Calculated properties

Task: estimate the r2SCAN result for a complex of an Al vacancy and substitutional Mg on the Al site in theta-alumina (remark: Mg_Al–v_Al can rearrange into a lower defect).
Answer: (−/2−) thermodynamic transition level above the valence band edge 0.68 eV

Task: estimate the r2SCAN with HSE06 band edges result for a B vacancy in B2 Cs1 Nb1 O6 (Pmn2_1, no. 31).
Answer: (−/3−) thermodynamic transition level above the valence band edge 3.24 eV and (−/3−) thermodynamic transition level below the conduction band edge 1.57 eV

Task: estimate the DD-RSH-CAM result for substitutional Se on the Sb site in Pt1 Sb1 Si1 (Pbca, no. 61).
Answer: (+/0) thermodynamic transition level above the valence band edge 0.16 eV and (+/0) thermodynamic transition level below the conduction band edge 0.00 eV

Task: estimate the PBE0 result for C on Si's site next to O on N's site in β-Si3N4 (P63/m) (remark: some electrons of C_Si–O_N(-3) may be the host's own; C_Si–O_N(-7) can rearrange into a lower defect; the host may rearrange around C_Si–O_N(-7); C_Si–O_N(-7) may not be converged; some electrons of C_Si–O_N(-7) may be the host's own).
Answer: (3−/7−) thermodynamic transition level above the valence band edge 5.94 eV